First-principles data

Mo₇WCr (Fmm2, #42) was studied in DFT-PBEsol, where its N(E) within ~0.4 eV of EF equals 0.672 states/eV per atom and its mixing enthalpy with respect to I4/mmm Mo₈Cr and I4/mmm W₈Cr equals -1.626 meV atom⁻¹. BeCd₄SeS₄ (P1, #1) was studied in DFT (r2SCAN), where its V/N equals 23.4 A^3/atom. Mg₃RhGa₂ (Immm, #71) was studied in hybrid DFT (HSE06), where its N(E) within ~0.2 eV of EF equals 0.351 states/eV per atom. Within LAK, a palladium substitutional on niobium (Pd_Nb) in L12 NbRh₃ (x_Pd = 25%) is found to have a N(E) within ~0.4 eV of EF of 0.993 states/eV per atom.